First-principles data

reaction of NbCl4F with HF to form NbCl3F2 and HCl in the gas phase by ωB97X-D3(BJ) => S(products) − S(reactants) at 298 K and 1 bar -2.1 J/(mol K), ZPE contribution to the enthalpy of reaction -4.2 kJ/mol
gas-phase abstraction Ru(Me-amd)2(CO)2 + H → Ru(CH3NC(CH2)NCH3)(Me-amd)(CO)2 + H2, Me-amd: N,N'-dimethylacetamidinate by ωB97X-D3(BJ) => S(products) − S(reactants) at 298 K and 1 bar 15.2 J/(mol K)
gas-phase formation of Nb(SiH3)(CH3)2Cl2 and SiH3CH3 from Nb(CH3)3Cl2 and Si2H6 by silylation by ωB97X-D3(BJ) => S(products) − S(reactants) at 298 K and 1 bar -9.2 J/(mol K), ZPE contribution to the enthalpy of reaction 8.1 kJ/mol
gas-phase protolysis SiH3N(CH3)2 + (CH3)2NNH2 → SiH2(N(CH3)2)(NHN(CH3)2) + H2 by ωB97X-D3(BJ) => S(products) − S(reactants) at 298 K and 1 bar -61.8 J/(mol K), ZPE contribution to the enthalpy of reaction -19.0 kJ/mol
protolysis reaction ReF6(g) + HN(CH3)2(g) → Re(N(CH3)2)F5(g) + HF(g) by ωB97X-D3(BJ) => S(products) − S(reactants) at 298 K and 1 bar -12.5 J/(mol K), ZPE contribution to the enthalpy of reaction -6.1 kJ/mol
abstraction Rh(EtCp)(CO)2(g) + CH3(g) → Rh(cyclo[C(CHCH3)CHCHCHCH])(CO)2(g) + CH4(g) by ωB97X-D3(BJ) => S(products) − S(reactants) at 298 K and 1 bar 0.9 J/(mol K), ZPE contribution to the enthalpy of reaction 1.9 kJ/mol